Calculated properties

DFT-r2SCAN run on Ta3SiN2 (P63/mmc, No. 194) finished: atomic volume = 12.4 A^3/atom
DFT-r2SCAN run on Ag3Al (P63/mmc, No. 194), (30-31) surface plane finished: electron work function = 4.50 eV
r2SCAN+rVV10 run on Sn4TeS3 (Pm) finished: formation energy per atom = -0.43 eV/atom
DFT-HSE06 run on BiWAsO6 (Amm2) finished: formation energy per atom = -1.61 eV/atom
r2SCAN, with independent particles run on YSnGe (Cmcm) finished: imaginary part of the film's refractive index at 365 nm = 2.89, film n at 365 nm = 2.50
r2SCAN+rVV10 run on Cu2ZnSiSe2S2 (C2, No. 5) finished: atomic volume = 19.2 A^3/atom
DFT-HSE06 run on RbSb (P212121, No. 19) finished: calculated band gap = 1.09 eV; vs lab value: band gap 0.88 eV
DFT-r2SCAN run on Ga2GeS (I-42d) finished: magnetization M = 0.00 μB per atom
DFT-r2SCAN run on Sc5Al4 (P63/mcm) finished: intermediate-to-maximum principal plasma frequency ratio = 0.57, planar-surface αs = 41 %, T_vis (daylight, 10 nm thick film) = 35 %, quasi-static Q_LSPR (−ε1/ε2) at 633 nm = 0.47, reflectance (633 nm) = 59 %, ΔR between polarizations at 633 nm = 8 points
r2SCAN+rVV10 run on Ba2GaGeN (P21/m, No. 11) finished: magnetization M = 0.00 μB per atom
a learned potential, Reuss's bound at 300 K, on a structure that the potential relaxed and DFT didn't run on Sc5SiS4 (I4/m) finished: Reuss bulk modulus at room temperature from a machine-learning interatomic potential = 96.1 GPa
strained cells' levels (r2SCAN, without spin-orbit coupling) run on Ag2HgGeSe2S2 (C2) finished: electron deformation potential = 5.6 eV
DFT-HSE06 run on Na3AlP2 (Ibam, No. 72) finished: lattice thermal conductivity along the most conductive direction at room temperature from the Boltzmann transport equation with HSE06 = 1.76 W/m-K
isotropic Eliashberg theory in r2SCAN run on ZrTi2Ga4 (I4/mmm, No. 139) finished: Tc from the isotropic Eliashberg equations using r2SCAN with any SOC correction applied = 0.6 K
Boltzmann equation in PET-MAD, on a structure that the potential relaxed and DFT didn't run on ZnGa2Se4 (I-4, No. 82), temperature: 300 finished: orientationally averaged κph at room temperature from the BTE with MLIP force constants = 8.47 W/m-K, lattice thermal conductivity (LTC) along the highest-LTC direction, MLFF-based BTE, 300 K = 10.00 W/m-K, LTC in the most thermally resistive direction at room temperature from the phonon Boltzmann equation with MLIP force constants = 7.70 W/m-K, max-to-min anisotropy ratio of the phonon thermal conductivity at room temperature from BTE calculations with a machine-learned force field = 1.30, κL,avg (300 K, isotopically pure, BTE, MLIP) = 8.75 W/m-K, mean frequency-normalised phonon linewidth at room temperature from MLIP-based Boltzmann transport = 0.71 %
r2SCAN+rVV10 run on Tc3Tl2S2 (C2/m, No. 12) (remark: the magnetic order is undecided) finished: max. atomic moment = 0.77 μ_B, magnetization = 0.17 T, unsigned degree of spin polarisation at EF = 22 %